Simulation summary

WTe₂, sheet; DFT-r2SCAN; mean distance to the closest neighbouring atom: 2.729 Å; thickness d from the bottommost to the topmost atom: 3.588 Å; a-axis length: 3.561 Å; Te-site bond length averaged over the 3 nearest neighbours: 2.729 Å
YAuCu₄ (space group F4̄3m, No. 216), +1.5% biaxial strain in the (001) plane; DFT-PBE; computed energy band gap: 0.00 eV
Sn₂PtS₂Se₄, sheet, +3.2% biaxial strain in its plane; HSE06@PBE; computed energy band gap: 1.89 eV
WZrS4, sheet; DFT-HSE06; computed energy band gap: 0.00 eV